Computed values

compound, space group, system, method, remark, "log10 of the equilibrium pairing constant (the pairs' concentration over the product of the lone atoms', all per host atom, in dilute solution at 100 °C)", "log10 of the equilibrium pairing constant (the pairs' concentration over the product of the lone atoms', all per host atom, in dilute solution at 400 °C)"
Ru, P63/mmc, "Al-Cl pair (Al on Ru's site and Cl off-centre on a vacant Ru site), 96-site supercell", PBEsol on rescaled r2SCAN geometries, "not checked against measurements; may include binding to the vacancy beside Cl; the interaction reaches far, so further shells and periodic images may matter; only an order of magnitude, with no vibrational entropy", 4.3, 2.8